We ran vdW-DF2 on Cs2U2O7 (C2/m, no. 12) (biaxially strained by +2.25% in the (001) plane, cell otherwise fixed) and found that its calculated direct band gap is 1.536 eV.
When As4Te3 (R-3m, no. 166) (biaxially strained by +1.6% in the (0001) plane, cell otherwise fixed) is calculated with r2SCAN, the average DOS within approximately ±0.2 eV of the Fermi level is 0.059 states/eV per atom, the total energy per atom referenced to zero strain is 5.256 meV atom⁻¹ and the average in-plane normal stress (+ tensile, − compressive) is 1.973 GPa.
We ran PET-OMAD-S (machine-learned potential) on LaAu4Al3 (P4/mmm, no. 123) and found that its Voigt–Reuss–Hill shear modulus is 25.29 GPa, its VRH Young's modulus is 69.92 GPa, its C11 is 135.6 GPa, its C12 is 66.53 GPa, its C13 is 84.02 GPa and its C33 is 161.7 GPa.
When Nb3CrAl2Ge2 (P3m1, no. 156) is calculated with PBEsol (remark: not the ground state), the total magnetic moment per atom is 0.17 μB/atom.